## Mg₄MnTa₃N₈ (R-3m, No. 166)
r2SCAN results
states at the Fermi level per eV per atom of its element (Mn 3d): 0.88
states at the Fermi level per eV per atom of its element (Ta 5d): 0.69
states at the Fermi level per eV per atom of its element (N 2p): 0.19

## Au₅InGe (P4/mmm, No. 123)
r2SCAN results
states at the Fermi level per eV per atom of its element (Au 5d): 0.10
states at the Fermi level per eV per atom of its element (In 5s): 0.18
states at the Fermi level per eV per atom of its element (In 5p): 0.43
states at the Fermi level per eV per atom of its element (Ge 4s): 0.13
states at the Fermi level per eV per atom of its element (Ge 4p): 0.37

## NdMgCu₄ (F-43m, No. 216)
r2SCAN results
states at the Fermi level per eV per atom of its element (Nd 5d): 0.82
states at the Fermi level per eV per atom of its element (Cu 3d): 0.11

## TiIr₃Ga₂ (Cmmm, No. 65)
r2SCAN results
states at the Fermi level per eV per atom of its element (Ti 3d): 0.40
states at the Fermi level per eV per atom of its element (Ir 5d): 0.43
states at the Fermi level per eV per atom of its element (Ga 4s): 0.033
states at the Fermi level per eV per atom of its element (Ga 4p): 0.10

## Y2NiIn3 (Pmm2)
r2SCAN results
states at the Fermi level per eV per atom of its element (Y 4d): 0.77
states at the Fermi level per eV per atom of its element (Ni 3d): 0.60
states at the Fermi level per eV per atom of its element (In 5s): 0.024
states at the Fermi level per eV per atom of its element (In 5p): 0.29

## La₂Ni₄AsP₃ (P-4m2, No. 115)
r2SCAN results
states at the Fermi level per eV per atom of its element (La 5d): 0.27
states at the Fermi level per eV per atom of its element (La 4f): 0.065
states at the Fermi level per eV per atom of its element (Ni 3d): 0.49
states at the Fermi level per eV per atom of its element (As 4s): 0.024
states at the Fermi level per eV per atom of its element (As 4p): 0.18
states at the Fermi level per eV per atom of its element (P 3p): 0.25

## Ba₂Au₂Sb (C2/m, No. 12)
r²SCAN+rVV10 results
states at the Fermi level per eV per atom of its element (Ba 5d): 0.39
states at the Fermi level per eV per atom of its element (Au 5d): 0.047
states at the Fermi level per eV per atom of its element (Sb 5s): 0.022
states at the Fermi level per eV per atom of its element (Sb 5p): 0.47

## Ba2ZnScSe5 (Cmc21)
r²SCAN+rVV10 results
states at the Fermi level per eV per atom of its element (Ba 5d): 0.075
states at the Fermi level per eV per atom of its element (Zn 3d): 0.060
states at the Fermi level per eV per atom of its element (Sc 3d): 0.057
states at the Fermi level per eV per atom of its element (Se 4p): 0.86

## Zr₅Ga₂Sb₂ (Cmce, No. 64)
r2SCAN results
states at the Fermi level per eV per atom of its element (Zr 4d): 1.07
states at the Fermi level per eV per atom of its element (Ga 4s): 0.010
states at the Fermi level per eV per atom of its element (Ga 4p): 0.13
states at the Fermi level per eV per atom of its element (Sb 5s): 0.012
states at the Fermi level per eV per atom of its element (Sb 5p): 0.13

## La₂Au₃Al (Fmmm, No. 69)
r2SCAN results
states at the Fermi level per eV per atom of its element (La 5d): 1.07
states at the Fermi level per eV per atom of its element (La 4f): 0.15
states at the Fermi level per eV per atom of its element (Au 5d): 0.082
states at the Fermi level per eV per atom of its element (Al 3p): 1.04

## Ta3Mn4Ga (P4/mmm)
r2SCAN results
states at the Fermi level per eV per atom of its element (Ta 5d): 0.27
states at the Fermi level per eV per atom of its element (Mn 3d): 0.29
states at the Fermi level per eV per atom of its element (Ga 4s): 0.045
states at the Fermi level per eV per atom of its element (Ga 4p): 0.18

## Sc₃Au₄Zn (P4/mmm, No. 123)
r2SCAN results
states at the Fermi level per eV per atom of its element (Sc 3d): 0.71
states at the Fermi level per eV per atom of its element (Au 5d): 0.078
states at the Fermi level per eV per atom of its element (Zn 3d): 0.004

## Nb₂Mo₄Ge₃C₃ (C2/c, No. 15)
r2SCAN results
states at the Fermi level per eV per atom of its element (Nb 4d): 0.64
states at the Fermi level per eV per atom of its element (Mo 4d): 1.09
states at the Fermi level per eV per atom of its element (Ge 4s): 0.033
states at the Fermi level per eV per atom of its element (Ge 4p): 0.25
states at the Fermi level per eV per atom of its element (C 2p): 0.12

## Mg₃Ni₂Si₃ (Cmcm, No. 63)
r2SCAN results
states at the Fermi level per eV per atom of its element (Ni 3d): 0.37
states at the Fermi level per eV per atom of its element (Si 3p): 0.44

## Ba3LaTi4O12 (P4/mmm)
r²SCAN+U results
states at the Fermi level per eV per atom of its element (Ba 5d): 0.019
states at the Fermi level per eV per atom of its element (La 5d): 0.032
states at the Fermi level per eV per atom of its element (La 4f): 0.039
states at the Fermi level per eV per atom of its element (Ti 3d): 0.66
states at the Fermi level per eV per atom of its element (O 2p): 0.017

## Zr3Pt2Ga4 (C2/m)
r2SCAN results
states at the Fermi level per eV per atom of its element (Zr 4d): 0.71
states at the Fermi level per eV per atom of its element (Pt 5d): 0.23
states at the Fermi level per eV per atom of its element (Ga 4s): 0.015
states at the Fermi level per eV per atom of its element (Ga 4p): 0.11

## Ca2Zn4In3Ga (P-4m2)
r2SCAN results
states at the Fermi level per eV per atom of its element (Ca 3d): 0.35
states at the Fermi level per eV per atom of its element (Zn 3d): 0.011
states at the Fermi level per eV per atom of its element (In 5s): 0.043
states at the Fermi level per eV per atom of its element (In 5p): 0.58
states at the Fermi level per eV per atom of its element (Ga 4s): 0.063
states at the Fermi level per eV per atom of its element (Ga 4p): 0.41

## LiTa₃B₈ (P6/mmm, No. 191)
r2SCAN results
states at the Fermi level per eV per atom of its element (Ta 5d): 0.52
states at the Fermi level per eV per atom of its element (B 2p): 0.11

## LaNiCuSi₂ (I-4m2, No. 119)
r2SCAN results
states at the Fermi level per eV per atom of its element (La 5d): 0.53
states at the Fermi level per eV per atom of its element (La 4f): 0.074
states at the Fermi level per eV per atom of its element (Ni 3d): 0.55
states at the Fermi level per eV per atom of its element (Cu 3d): 0.12
states at the Fermi level per eV per atom of its element (Si 3p): 0.28

## NbW₃Te₆Se₂ (Pmm2, No. 25)
r²SCAN+rVV10 results
states at the Fermi level per eV per atom of its element (Nb 4d): 0.73
states at the Fermi level per eV per atom of its element (W 5d): 0.54
states at the Fermi level per eV per atom of its element (Te 5s): 0.009
states at the Fermi level per eV per atom of its element (Te 5p): 0.11
states at the Fermi level per eV per atom of its element (Se 4p): 0.17

## La₂AgAu₃In₄ (P-4m2, No. 115)
r2SCAN results
states at the Fermi level per eV per atom of its element (La 5d): 1.01
states at the Fermi level per eV per atom of its element (La 4f): 0.12
states at the Fermi level per eV per atom of its element (Ag 4d): 0.078
states at the Fermi level per eV per atom of its element (Au 5d): 0.10
states at the Fermi level per eV per atom of its element (In 5s): 0.044
states at the Fermi level per eV per atom of its element (In 5p): 0.54

## Au3Cd (I4/mmm)
r2SCAN results
states at the Fermi level per eV per atom of its element (Au 5d): 0.063
states at the Fermi level per eV per atom of its element (Cd 4d): 0.005

## Sr₂CuHfSe₅ (Cmc2₁, No. 36)
r²SCAN+rVV10 results
states at the Fermi level per eV per atom of its element (Sr 4d): 0.042
states at the Fermi level per eV per atom of its element (Cu 3d): 0.70
states at the Fermi level per eV per atom of its element (Hf 5d): 0.13
states at the Fermi level per eV per atom of its element (Se 4p): 0.46

## Sr₃BiS₄ (I4/mmm, No. 139)
r²SCAN+rVV10 results
states at the Fermi level per eV per atom of its element (Sr 4d): 0.005
states at the Fermi level per eV per atom of its element (Bi 6s): 0.009
states at the Fermi level per eV per atom of its element (Bi 6p): 0.65
states at the Fermi level per eV per atom of its element (S 3p): 0.045

## CoZnGe (P4/nmm, No. 129)
r2SCAN results
states at the Fermi level per eV per atom of its element (Co 3d): 0.66
states at the Fermi level per eV per atom of its element (Zn 3d): 0.016
states at the Fermi level per eV per atom of its element (Ge 4s): 0.050
states at the Fermi level per eV per atom of its element (Ge 4p): 0.36

## TiV₂Sb (Ama2, No. 40)
r2SCAN results
states at the Fermi level per eV per atom of its element (Ti 3d): 1.23
states at the Fermi level per eV per atom of its element (V 3d): 1.30
states at the Fermi level per eV per atom of its element (Sb 5s): 0.010
states at the Fermi level per eV per atom of its element (Sb 5p): 0.096

## Ca₂Pt₄Zn₃Ga (P-4m2, No. 115)
r2SCAN results
states at the Fermi level per eV per atom of its element (Ca 3d): 0.26
states at the Fermi level per eV per atom of its element (Pt 5d): 0.17
states at the Fermi level per eV per atom of its element (Zn 3d): 0.009
states at the Fermi level per eV per atom of its element (Ga 4s): 0.070
states at the Fermi level per eV per atom of its element (Ga 4p): 0.57

## Zr₃Ir₂PdZn₃ (P-62m, No. 189)
r2SCAN results
states at the Fermi level per eV per atom of its element (Zr 4d): 0.99
states at the Fermi level per eV per atom of its element (Ir 5d): 0.37
states at the Fermi level per eV per atom of its element (Pd 4d): 0.15
states at the Fermi level per eV per atom of its element (Zn 3d): 0.011

## LaGd₂Mg₃Ir₂Pt (Amm2, No. 38)
r2SCAN results
states at the Fermi level per eV per atom of its element (La 5d): 0.76
states at the Fermi level per eV per atom of its element (La 4f): 0.096
states at the Fermi level per eV per atom of its element (Gd 5d): 0.78
states at the Fermi level per eV per atom of its element (Gd 4f): 0.034
states at the Fermi level per eV per atom of its element (Ir 5d): 0.29
states at the Fermi level per eV per atom of its element (Pt 5d): 0.12

## Zr₃Tc (Immm, No. 71)
r2SCAN results
states at the Fermi level per eV per atom of its element (Zr 4d): 0.86
states at the Fermi level per eV per atom of its element (Tc 4d): 0.30

## Sc6VO12 (R-3)
r2SCAN results
states at the Fermi level per eV per atom of its element (Sc 3d): 0.048
states at the Fermi level per eV per atom of its element (V 3d): 0.050
states at the Fermi level per eV per atom of its element (O 2p): 0.64

## AgAu₆Sn₂ (C2/m, No. 12)
r2SCAN results
states at the Fermi level per eV per atom of its element (Ag 4d): 0.058
states at the Fermi level per eV per atom of its element (Au 5d): 0.088
states at the Fermi level per eV per atom of its element (Sn 5s): 0.10
states at the Fermi level per eV per atom of its element (Sn 5p): 0.50